DFT results

Within r2SCAN meta-GGA, orthorhombic Ca2Si [Pnma] (+5.4% shear strain between [100] and [010]) (remark: without LO-TO splitting) is found to have a highest phonon wavenumber at q = 0 (without LO–TO splitting) of 272 cm^-1.

Within PET-MAD-S 1.6 (machine-learned potential), C2NbV [P4/mmm] (at the lattice parameters of TaNbC2) is found to have a K_0 of 230 GPa.

ordered Sn0.5Si1.5GeC [P3m1] was studied in r2SCAN+rVV10, where its electronic density of states near the Fermi level (within about 0.2 eV) equals 0.174 states/eV per atom.

Within r2SCAN meta-GGA, ordered ZnS0.5Te0.5 [R3m] (under uniaxial strain of +2.25% in the [0001] direction, other dimensions fixed) is found to have a total energy per atom referenced to zero strain of 3.772 meV/atom and a uniaxial tensile stress (negative in compression) of 2.586 GPa.